Calculated properties

Compound	Space group	System	Method	Remark	Near-Fermi-level density of states (DOS, window half-width ≈ 0.2 eV) [states/eV per atom]
BaPt2As2(100) surface	I4/mmm	6.7 Å film	HSE	doubtful	0.361